Calculated properties

compound & symmetry & case & method & remark & lowest zone-center optical phonon frequency (negative if imaginary) [cm⁻¹] \\
\hline
Ti2FePd9 & P4/mmm & - & PET-OMat-S (machine-learned potential) & - & 77.75 \\
beta-USi2 & P6/mmm & +3% biaxial strain in the (10-10) plane & LDA & - & 175.2 \\
Pd8Zn2Pb & C2/m & - & PET-OMat-S (machine-learned potential) & - & 68.12 \\
Pd8Ge2Bi & C2/m & - & SevenNet-0 (machine-learned potential) & - & 49.71 \\
Cs3KPd2H4 & Amm2 & - & PET-MAD-S 1.6+D3(BJ) (machine-learned potential) & - & 30.46 \\
Ru3CuAl4 & Pmmm & - & PET-OMat-S (machine-learned potential) & - & 117.6 \\
Cu2SiS2Se & Imm2 & - & PET-OMAD-S (machine-learned potential) & - & 69.53 \\
BaCaPt & P4/nmm & - & PET-MAD-S 1.6 (machine-learned potential) & - & 46.20 \\
Cu2VGaO4 & P-6m2 & - & MACE-MPA-0 (machine-learned potential) & - & 29.96 \\
BePb3S3Se & Pmmm & - & PET-MAD-S 1.6 (machine-learned potential) & - & -301.6 \\
CoV3P4 & Pm & - & PET-OMat-S (machine-learned potential) & - & 155.3 \\
RuBi2 & Pnnm & - & PET-OMat-S (machine-learned potential) & - & 58.59 \\
C12H14Ru & P212121 & - & HSE06+D3(BJ) & - & 24.30 \\
La3NOS2 & C2/m & - & MACE-MPA-0+D3(BJ) (machine-learned potential) & - & 63.20 \\
NaAg2PS4 & I-42m & - & PET-OMat-S (machine-learned potential) & - & 26.92 \\
Sc3Sb2Bi & P63/mmc & - & MACE-MPA-0 (machine-learned potential) & - & 41.91 \\
HfZr2NbTe8 & P2/m & - & rVV10 & - & 24.74 \\
C3H3N3S3 & P-1 & at 2 GPa & rVV10 & - & 32.05 \\
CO2 & P42/mnm & at 4 GPa & PBEsol+D3(BJ) & - & 143.5 \\
Ag4Cu5 & I4/mmm & - & EAM (force field) & doubtful: it relaxed to a cell whose proportions differ from the given one's by over 8% & 50.30 \\
Mg2Pb2SnSe5 & I4/mmm & - & PET-OMAD-S (machine-learned potential) & - & 18.39 \\
Ni4Cu5Ru3 & P3m1 & - & MACE-MPA-0 (machine-learned potential) & - & 62.32 \\
Cr6FePd5 & Immm & - & PET-OMat-S (machine-learned potential) & - & 94.63 \\
Ag2SiSe3 & Cmc21 & - & PBEsol & - & 23.34 \\